Calculated properties

WSe2, sheet, 2L, θ = 180°, Se-over-hollow registry
functional: HSE06@PBE
ionization potential: 5.15 eV

CsRbSn2Br6 in P4/mmm, No. 123, 1:1 superlattice
functional: PBE+D3(BJ)
electron effective mass: 0.09 m_e

ZrNbCN in Pmm2, No. 25, 2:2 superlattice
functional: PET-OMat-S (machine-learned potential)
volume: 11.9 Å³/atom

InScSTe2, sheet, parallel bilayer, S-on-Te stacking
functional: HSEsol
computed smallest direct gap: 1.242 eV

BaSrNbTiO6 in P4mm, No. 99, 1:1 superlattice
functional: LDA (VWN)
computed band gap: 0.00 eV

Sr2Ca2As2O in I4/mmm, No. 139, 1:1 superlattice
functional: PBEsol
formation energy: -1.59 eV/atom

CeYCu2Zn2P4 in Pc, 2 + 2 superlattice
functional: PET-OMat-S (machine-learned potential)
volume: 18.2 Å³/atom

WTe2, sheet, 2L, θ = 0°, Te-over-hollow registry
functional: PBE
remark: doubtful
ionization potential: 4.61 eV